An ordered alloy with Cr substituting for 1 of 8 Ti atoms in TiN (titanium mononitride) (No. 225) (neutral Ti7CrN8 cell of symmetry Fm-3m) was studied in r²SCAN (remark: good to about 1 Å³), where its volume change per Cr atom relative to the pure host equals -1.1 Å³.